First-principles data

Within HSE, the (101) surface of Y3ScAg2 (space group P4/mmm) (13.6 Å film) is found to have a theoretical band gap of 0.00 eV.
The (110) surface of tetragonal Y$_3$Ru$_2$In (space group P4/mmm) (9.7 Å thin film) was studied in r²SCAN, where its theoretical band gap equals 0.00 eV.
Within GGA-PBEsol, Ga substituting for Zn (4-fold site) in Zn4As2Se (space group Cmcm) (1 in 16) is found to have a theoretical gap between filled and empty levels of 0.000 eV.
In$_{\mathrm{Cd}}$ (site 4 of 5) in triclinic MgCd$_5$S$_2$Te$_4$ (space group P1) (1 in every 10 substituted) was studied in r²SCAN, where its lattice constant a equals 4.452 Å, its lattice constant b equals 7.711 Å, its lattice constant c equals 11.97 Å, its mean distance from the doped site to its 4 nearest neighbours equals 2.869 Å and its change in volume per atom equals 1.037 %.